When Sb on S's site in zinc-blende CdS (F-43m) is calculated with r2SCAN with HSE06 band edges + a polaron self-interaction correction (remark: may be too deep; this method missed its lab check), the (-1/0) CTL above the VBM is 1.40 eV and the (-1/0) CTL below the CBM is 0.70 eV. We ran DD-RSH-CAM on Mg in an interstitial position (Mg_i) in h-BN (remark: a lower state may be missing; the carriers may be the host's own; this method missed its lab check) and found that its (+1/+2) CTL above the VBM is 4.65 eV, its (+1/+2) CTL below the CBM is 2.08 eV, its (0/+1) CTL above the VBM is 5.15 eV and its (0/+1) CTL below the CBM is 1.58 eV. We ran DD-RSH-CAM on Sc incorporated on the C sublattice (Sc_C) in 3C-SiC (remark: less sure for a partly filled d or f shell; a charge may not be stable; this method missed its lab check) and found that its (+3/+4) CTL above the VBM is 0.26 eV and its (+3/+4) CTL below the CBM is 2.19 eV. When technetium on the hafnium site in monoclinic HfO2 (P2_1/c, #14) (spin state with total moment 2 μB for defect charge -1 and 1 μB for defect charge -2) is calculated with HSE06, the (-2/-1) CTL above the VBM is 4.90 eV and the (-2/-1) CTL below the CBM is 0.82 eV.